First-principles data

ωB97M-V//r2SCAN+rVV10 gives F₂ on Si(100)-(2×1) bearing a NH₂–H pair on every dimer in the same-side (non-alternating) arrangement along the row (coverage 0.85 per nm², reacted: split into 2 × F (on Si), 1 F-F bond opened) (remark: not checked against measurements) a reactive adsorption energy from the gas (negative if exothermic) of -8.43 eV.
r2SCAN+rVV10 predicts that MoCl5 adsorbed on Ir(111), with a quarter layer of O in fcc hollows (2×2) (coverage 0.98 per nm², reacted: split into MoCl4 (on Ir and O) and Cl (on Ir), 1 Mo-Cl bond opened) (remark: not checked against measurements; other products may be lower) has a reactive adsorption energy from the gas (negative if exothermic) of -4.18 eV.
ωB97M-V//r2SCAN+rVV10 predicts that atomic F adsorbed on α-cristobalite SiO2(101) with 4.9 OCH3 per nm² (coverage 0.61 per nm², reacted: HF (with H from the surface, unbound)) (remark: not checked against measurements; other products may be lower) has a reactive adsorption energy from the gas (negative if exothermic) of -2.01 eV.
r2SCAN+rVV10 gives HF on hydroxylated bixbyite Y₂O₃(111) with 3.1 bridging OH per nm² (coverage 0.52 per nm², reacted: split into F (on Y) and H (on O), 1 F-H bond opened) (remark: not checked against measurements; other products may be lower) a reactive adsorption energy from the gas (negative if exothermic) of -2.37 eV.
rev-vdW-DF2 predicts that HBr adsorbed on the bare (111) facet of Ni (coverage 1.20 per nm², reacted: split into Br (on Ni) and H (on Ni), 1 Br-H bond opened) (remark: the same calculation in r2SCAN+rVV10 missed its lab check; other products may be lower) has a reactive adsorption energy from the gas (negative if exothermic) of -2.17 eV.
rev-vdW-DF2//r2SCAN+rVV10 gives H₂S adsorbed at the bare (11̄02) face of α-Al₂O₃ (coverage 0.82 per nm², reacted: split into SH (on Al) and H (on O), 1 S-H bond opened) (remark: not checked against measurements; other products may be lower) a reactive adsorption energy from the gas (negative if exothermic) of -1.28 eV.
rev-vdW-DF2 gives SiH2I2 adsorbed on Ru(0001), with a quarter layer of O in hcp hollows (2×2) (coverage 0.99 per nm², reacted: split into SiHI (on O and Ru), H (on Ru) and I (on Ru), 1 Si-H and 1 I-Si bonds opened) (remark: not checked against measurements; other products may be lower) a reactive adsorption energy from the gas (negative if exothermic) of -3.68 eV.
ωB97M-V//r2SCAN+rVV10 predicts that SiMe3Cl adsorbed on bare monoclinic HfO2(-111) (coverage 0.76 per nm², reacted: split into SiC3H9 (on O) and Cl (on Hf), 1 Si-Cl bond opened) (remark: not checked against measurements; other products may be lower) has a reactive adsorption energy from the gas (negative if exothermic) of -2.69 eV.
vdW-DF2 predicts that MeSO3H adsorbed on TiN(111), with a full layer of O in the places of the next N, and H on one O in three (coverage 1.08 per nm², reacted: split into CH3SO3 (unbound) and H (on O), 1 O-H bond opened) (remark: not checked against measurements; an idealized termination; other products may be lower) has a reactive adsorption energy from the gas (negative if exothermic) of -0.87 eV.
HSE06-D3//r2SCAN+rVV10 gives Cl₂ adsorbate on dimerized Si₀.₅Ge₀.₅(100), 2×1 reconstruction, every dimer atom carrying exactly one H (coverage 0.82 per nm², reacted: split into Cl (on Ge) and Cl (on Si), 1 Cl-Cl bond opened) (remark: not checked against measurements; one random arrangement of the alloy; other products may be lower) a reactive adsorption energy from the gas (negative if exothermic) of -3.46 eV.
rev-vdW-DF2 predicts that SiH₂Cl₂ on bare beta-Mo₂N(001) (coverage 0.69 per nm², reacted: split into SiH (on Mo), H (on Mo) and 2 × Cl (on Mo), 1 Si-H and 2 Si-Cl bonds opened) (remark: the same calculation in r2SCAN+rVV10 missed its lab check; the surface is metastable, as it has a lower form; other products may be lower) has a reactive adsorption energy from the gas (negative if exothermic) of -4.03 eV.
RPBE-D3//r2SCAN+rVV10 gives HfCp(NMe2)3 adsorbed on bare rutile TiO2(110) (coverage 0.87 per nm², reacted: split into HfC9H17N2 (on O and Ti) and C2H6N (on Ti), 1 Hf-N bond opened) (remark: not checked against measurements; depends on the slab's thickness; other products may be lower) a reactive adsorption energy from the gas (negative if exothermic) of -2.52 eV.